r2SCAN+rVV10 gives Fd-3m Ge(110)/I-42d AgGaS2(101) a work per unit area to separate the interface into two free surfaces of 1.06 J m-2, a minimum atom–atom distance between film and substrate of 2.33 angstrom and an interface dipole potential of -0.283 eV.
r2SCAN+rVV10 predicts that Pm-3m ZrRh3(110)/C2/m ZnV2O6(001) (remark: this method failed a lab check: work of separation) has a work per unit area to separate the interface into two free surfaces of 1.86 J m-2.
r2SCAN+rVV10 gives Fm-3m SrCl2(111)/P6_3/mmc MoS2(0001) a work per unit area to separate the interface into two free surfaces of 0.198 J m-2, a minimum atom–atom distance between film and substrate of 3.36 angstrom and an interface dipole potential of -0.0219 eV.
r2SCAN+rVV10 gives P6_3/mmc La(0001)/Fd-3m MgAl2O4(111) (remark: this method failed a lab check: work of separation) a work per unit area to separate the interface into two free surfaces of 2.85 J m-2.